DFT results

compound, space group, case, functional, result
CaMgAsI, Pmm2, "S substituting for As, 1 in 8", GGA-PBEsol, lattice constant a 4.491 Å; lattice constant b 4.694 Å; lattice constant c 6.723 Å; mean distance from the doped site to its 4 nearest neighbours 2.593 Å; change in volume per atom -0.973 %
high-pressure rhombohedral KO₃Cl (112̄0) surface, -, 11.4 Å film, GGA-PBEsol, surface energy 0.1 J/m2
PdNiGeSi, P21/m, "(001) surface, 18.0 Å film", PET-OMat-S (machine-learned potential), surface energy 1.1 J/m2
Si₃C, P4̄m2, "neutral C vacancy (V_C), 32-atom cell", BLYP, density of states within about 0.4 eV of the Fermi level 0.188 states/eV per atom